Simulation summary

compound & space group & system & method & remark & result \\
\hline
CaNiGe & P4/nmm & - & the RPA on formation and cohesion (on r2SCAN's orbitals) & - & cohesive energy E_coh from ACFDT-RPA 3.73 eV per atom; RPA energy of formation ΔE_f -0.504 eV per atom \\
monoclinic ZnSnAsP & Cc & - & r2SCAN+rVV10 & - & E_f -0.26 eV per atom \\
hexagonal Lu2Co2Cl & P63/mmc & - & r²SCAN & - & mass density 8.32 g/cc; energy relative to competing phases 83 meV/atom; crystal binding energy relative to isolated atoms 4.65 eV per atom; electronic density of states at the Fermi level N(E_F) 0.49 per eV per atom \\
orthorhombic ScCuAl & Amm2 & (100)-oriented surface & r²SCAN & - & surface energy per unit area 1.54 J/m^2 \\
Mn6Co5Ge & Cmmm & - & r²SCAN & - & mass density 7.96 g/cc; energy relative to competing phases 43 meV/atom; crystal binding energy relative to isolated atoms 4.10 eV per atom; electronic density of states at the Fermi level N(E_F) 0.56 per eV per atom \\
orthorhombic SrNiGe2 & Cmcm & - & r²SCAN & - & E_f -0.55 eV per atom \\
monoclinic Fe8Co2Cu & C2/m & (112)-oriented surface & r²SCAN & - & surface energy per unit area 2.44 J/m^2 \\
monoclinic TiNb2C3 & C2/m & - & the RPA on formation and cohesion (on r2SCAN's orbitals) & from hcp Ti & RPA energy of formation ΔE_f -0.78 eV per atom \\
rhombohedral GeI3 & R-3 & (2-1-16)-oriented surface & r2SCAN+rVV10 & - & surface energy per unit area 0.13 J/m^2 \\
tetragonal Hf2TiO6 & P42/mnm & - & r²SCAN & - & incompressibility 229 GPa \\
monoclinic PdAuO2 & P2/m & - & r2SCAN+rVV10 & - & net spin moment 0.00 μB per atom \\
monoclinic MnTaOF5·4H2O & P21 & - & the RPA on the spins' coupling (on r2SCAN+U's orbitals) & too small to rank the orders & RPA energy difference ΔE = E(AFM) − E(FM) 0.0 meV per magnetic atom \\
tetragonal YCoGa3Ge & I4mm & - & r²SCAN & - & mass density 6.90 g/cc; energy relative to competing phases 15 meV/atom; crystal binding energy relative to isolated atoms 4.02 eV per atom; electronic density of states at the Fermi level N(E_F) 0.25 per eV per atom \\
monoclinic ordered Ga0.25Al0.75N & Pm & - & Slack's formula on r2SCAN's elastic constants & - & Slack-model lattice thermal conductivity κ_L at 300 K 41.8 W/(m K) \\
Hf3ZrZnGa11 & P4mm & - & r²SCAN & - & mass density 9.06 g/cc; energy relative to competing phases 13 meV/atom; crystal binding energy relative to isolated atoms 4.02 eV per atom; electronic density of states at the Fermi level N(E_F) 0.22 per eV per atom \\
ScIn7 & Fm-3m & - & the RPA on formation and cohesion (on r2SCAN's orbitals) & from fcc In & RPA energy of formation ΔE_f -0.13 eV per atom \\
tetragonal ordered Mg0.2Cd0.8S & I-4 & - & r2SCAN+U & - & E_f -0.97 eV per atom \\
RbLiCdO2 & C2/m & - & r²SCAN & - & G 14 GPa; E 38 GPa \\
rhombohedral Sb8S3 & R-3m & - & r2SCAN+rVV10 & - & E_f -0.09 eV per atom \\
rhombohedral Sn5Te6 & R-3m & - & rev-vdW-DF2 & - & volume per atom 32.2 Å³/atom \\
MgPtO3 & R-3 & - & AFQMC on cohesion (against r2SCAN) & - & AFQMC correction to E_coh -0.06 eV per atom \\
orthorhombic NaCaMnO4 & Cmcm & - & r2SCAN+U & - & volume per atom 13.6 Å³/atom \\
BaCa2MgSi2O8 & P-3 & - & diffusion Monte Carlo on cohesion (with LDA's fixed nodes, against r2SCAN) & - & change in cohesive energy on going from DFT to diffusion QMC -0.08 eV per atom \\
MgSn2O5 & Cmcm & - & r²SCAN & - & first-stage gravimetric O2 release capacity 14.0 % \\